hydrogenated amorphous silicon carbonitride (SiCN:H) with 21% H
functional: r2SCAN on r2SCAN+rVV10 cells
remark: the glass is a bond-switching model
static dielectric constant: 7.48
electronic dielectric constant: 4.29